First-principles data

compound	case	theory	electronic density of states near the Fermi level (within about 0.4 eV) [states/eV per atom]
beta-dichromium nitride	As atom occupying a N lattice site (As_N) (site 1 of 2), 11.1% As doping	r²SCAN	0.851